Calculations on PbSrNb2O6(100) [No. 121] (d_slab = 11.5 Å) with PBE yield a surface energy of 0.9 J/m2.

With r2SCAN, we obtain for the (010) surface of Pt3NiSi4 [P21/m] (5.3 Å film) a surface energy of 1.6 J/m2.

With PBE+D3, we obtain for Al2PAs(11-20) [No. 160] (d_slab = 7.9 Å) (remark: doubtful: it includes the strain energy of another functional's geometry) a surface energy of 0.9 J/m2.

As measured, SiO2 (quartz, P3121) has a mean surface energy of 0.78 J/m² (powder). Calculations on the (0001) surface of α-quartz SiO2 [P3221] (9.2 Å film) with LDA (remark: doubtful: it includes the strain energy of another functional's geometry) yield a surface energy of 2.6 J/m2.

With LDA, we obtain for the (110) surface of Pb2TeS [P4/mmm] (9.4 Å film) (remark: doubtful: it includes the strain energy of another functional's geometry) a surface energy of 0.3 J/m2.

With PET-OMAD-S (machine-learned potential), we obtain for wurtzite aluminium arsenide(10-10) [No. 186] (d_slab = 13.9 Å) a surface energy of 0.7 J/m2.

Calculations on Mg3Zn2O5(100) [No. 12] (d_slab = 17.3 Å) with rigid-ion Morse (force field) yield a surface energy of 2.8 J/m2.

With EAM (force field), we obtain for the (110) surface of L10 AuCu [P4/mmm] (4.0 Å film) a surface energy of 1.5 J/m2.

When Cu (Fm-3m) is measured, the mean surface energy is 1.65 J/m². With PET-OMAD-S (machine-learned potential), we obtain for fcc copper(110) (d_slab = 8.8 Å) a surface energy of 2.0 J/m2.

With PBE, we obtain for the (10-10) facet of lithium-intercalated graphite (LiC6) (d_slab = 3.7 Å) (remark: doubtful: it includes the strain energy of another functional's geometry) a surface energy of 3.6 J/m2.

With PET-OMAD-S (machine-learned potential), we obtain for MnP-type iridium monosilicide(100) [No. 62] (d_slab = 5.5 Å) a surface energy of 2.7 J/m2.

With r2SCAN, we obtain for GaAlS3(100) [No. 12] (d_slab = 15.1 Å) (remark: doubtful: it includes the strain energy of another functional's geometry) a surface energy of 0.1 J/m2.

Calculations on half-Heusler TiNiSi(110) (d_slab = 7.8 Å) with MACE-MPA-0 (machine-learned potential) yield a surface energy of 2.0 J/m2.

Experiment gives Si3N4 (phase not stated) a mean surface energy of 1.8 J/m² (powder, clean, not oxidised). Calculations on beta-trisilicon tetranitride(0001) (d_slab = 5.8 Å) with r2SCAN (remark: doubtful: it includes the strain energy of another functional's geometry) yield a surface energy of 2.9 J/m2.

Calculations on rutile germanium(IV) oxide(110) (d_slab = 9.5 Å) with rigid-ion Morse (force field) yield a surface energy of 2.0 J/m2.

Calculations on Al2NP(11-20) [No. 160] (d_slab = 3.4 Å) with RPBE yield a surface energy of 0.4 J/m2.

With optB88-vdW, we obtain for ZrTiSi4(010) [No. 38] (d_slab = 7.2 Å) (remark: doubtful: it includes the strain energy of another functional's geometry) a surface energy of 2.0 J/m2.

In the lab, Pd (fcc, Fm-3m) shows a mean surface energy of 2.1 J/m². Calculations on dhcp palladium(10-10) (d_slab = 7.1 Å) with rSCAN (remark: doubtful: it includes the strain energy of another functional's geometry) yield a surface energy of 1.6 J/m2.

With PBE, we obtain for Pt2GeSi(010) [No. 11] (d_slab = 7.3 Å) (remark: doubtful: it includes the strain energy of another functional's geometry) a surface energy of 1.3 J/m2.

With MACE-MPA-0 (machine-learned potential), we obtain for NbSi3C4(11-20) [No. 156] (d_slab = 6.3 Å) a surface energy of 2.1 J/m2.

With PET-MAD-S 1.6 (machine-learned potential), we obtain for the (010) facet of cobalt ditelluride (CoTe2) [No. 58] (d_slab = 9.3 Å) a surface energy of 0.4 J/m2.

In experiments on Bi (phase not stated), the mean surface energy is 0.55 J/m² (523 K, approximate value). With PBE, we obtain for the (11-20) surface of rhombohedral Bi [R-3m] (13.7 Å film) a surface energy of 0.4 J/m2.

Calculations on TiTaSi4(110) [No. 12] (d_slab = 6.9 Å) with PBE yield a surface energy of 1.8 J/m2.

Calculations on fcc iridium(001) (d_slab = 13.4 Å) with PBEsol yield a surface energy of 3.4 J/m2.